First-principles data

α-quartz SiO2(0001) with 9.7 geminal silanols per nm², O atom (bonded to Mo) of intact adsorbed MoOCl4, coverage 0.70 per nm² by r2SCAN ΔSCF on r2SCAN+rVV10 geometries (remark: its lab check passed, but had no case like this; less sure, as electrons probably drifted into a level that the hole pulls down) -> O 1s binding energy (referenced to the vacuum level of the adsorbate-free surface, calibrated to one measured line) 538.12 eV, ΔE$_B$(O 1s) relative to the substrate line 0.11 eV, final-state term of ΔE$_B$(O 1s) relative to the substrate peak -1.75 eV
single adatom of Mo on W(110) with one quarter of its top-layer sites taken by Zr by transition-state theory on RPBE with r2SCAN+rVV10's prefactor (remark: not checked against measurements; the added element's arrangement is assumed) -> k$_{hop}$ per path along the easiest direction (T = 25 °C) 2e-22 s⁻¹, k$_{hop}$ per path along the easiest direction (T = 100 °C) 1.9e-15 s⁻¹, k$_{hop}$ per path along the easiest direction (T = 250 °C) 1.7e-07 s⁻¹, k$_{hop}$ per path along the easiest direction (T = 400 °C) 0.0043 s⁻¹
gaseous IrCp(CO) by ωB97X-D3(BJ) -> dipole moment μ 2.92 D
removal of one fluorine atom from an isolated PF$_2$ molecule to leave PF by CCSD(T)//ωB97X-D3(BJ) (remark: not checked against measurements) -> BDE at 0 K 5.07 eV
the reaction Ru(PF2)2(PF3)* → Ru(PF2)(PF3)* + PF2* on Ru(0001) by r2SCAN+rVV10//rev-vdW-DF2 (remark: the same calculation in rev-vdW-DF2 missed its lab check; a ligand is bound by another atom than usual) -> activation energy from the adsorbed reactant 0.98 eV
HBr adsorbed on the clean β-Mo$_2$N(001) surface, coverage 0.69 per nm², reacted: split into Br (on Mo) and H (on Mo), 1 Br-H bond opened by rev-vdW-DF2 (remark: the same calculation in r2SCAN+rVV10 missed its lab check; the surface is metastable, as it has a lower form; other products may be lower) -> adsorption energy of the reacted state relative to the gas-phase molecule (negative if exothermic) -2.66 eV
a-Si$_3$N$_4$ with 4.3 NH$_2$/nm² and 4.3 NH/nm², tetrakis(dimethylamido)hafnium adsorbed on a full inhibitor layer of 1,2,4-triazole (bound by triazole + NH2* → C2H2N3* + NH3; 3.4 per nm²), supercell area of 1.16 nm² by transition-state theory on HSE06-D3(BJ)//r2SCAN+rVV10 (remark: not checked against measurements; one patch of a glass that a learned potential made; the slab has a lower form; with estimated vibrations) -> log10 of the rate coefficient for molecular desorption in s⁻¹ at 150 °C 11.0
gaseous Fe(C2H4)(CO)3, name: tricarbonyl(ethylene)iron by binary-encounter-Bethe (BEB) theory on Hartree-Fock orbitals with an ωB97M-V threshold (remark: not checked against measurements; Hartree-Fock's electronic state may differ from DFT's; a ground state's spin is unsure) -> σ$_{max}$ (total electron-impact ionization) 15.3 Å², electron impact energy at maximum σ$_{ion}$ 93 eV
baddeleyite (ZrO$_2$), nitrogen interstitial (N$_{i}$), charge state +3, C1 symmetry by RPBE at r2SCAN's lattice -> mean separation of the defect's nitrogen atom from 2 neighbouring oxygen atoms 1.283 Å
otherwise H-covered 4H-SiC(000-1), reaction C2H5* → H* + C2H4(g) (β-hydride elimination; the group's β H atom goes to the C atom that bore the alkyl) at two neighbouring top atoms (C-C2H5 and C-H), 0.98 nm² cell by transition-state theory on rev-vdW-DF2//r2SCAN+rVV10 (remark: not checked against measurements; a lower path may exist) -> log₁₀ of the first-order rate constant for barrier crossing at 1100 °C, in s⁻¹ 1.2, log₁₀ of the first-order rate constant for barrier crossing at 1350 °C, in s⁻¹ 3.3, log₁₀ of the first-order rate constant for barrier crossing at 1600 °C, in s⁻¹ 4.9
a-HfO$_2$ with a surface OH coverage of 6.7 per nm², reaction O-H* + Hf(NMe2)4 → O-Hf(NMe2)3* + HNMe2 (Hf(NMe2)4 = tetrakis(dimethylamido)hafnium) at a full inhibitor layer of ethanethiol (bound by EtSH + OH* → C2H5S* + H2O; 3.3 per nm²), less one molecule per cell,, supercell area of 1.19 nm² by r2SCAN+rVV10 (remark: an unconfirmed saddle; one patch of a glass that a learned potential made) -> H–N distance of the forming or breaking bond in the activated complex 1.03 Å, Hf–O distance of the forming or breaking bond in the activated complex 3.15 Å, O–H distance of the forming or breaking bond in the activated complex 1.84 Å, Hf–N distance of the forming or breaking bond in the activated complex 2.34 Å
amorphous ternary oxide containing gallium and zinc in a mole ratio of 1 to 1, Ga atom (bonded to 4 O at 1.84 to 1.87 Å), pristine structure from quench run 1 by LAK on r2SCAN geometries (remark: such values missed their lab check; a learned potential made the glass) -> ⁷¹Ga quadrupolar coupling constant C_Q 12.5 MHz